Calculated properties

Q: What does DFT-r2SCAN give for H at an interstitial site (H$_\text{i}$) in m-HfO$_2$ (net spin 0 μB at charge +1 and 1 μB at charge 0, in a metastable form at charge 0) (remark: one charge is never the lowest (negative U); one charge would lose its carrier to a band)?
A: The mass-weighted displacement ΔQ between the charge states (+1/0) is 1.93 amu^½ Å and the largest displacement of an atom between the charge states (+1/0) is 0.17 Å.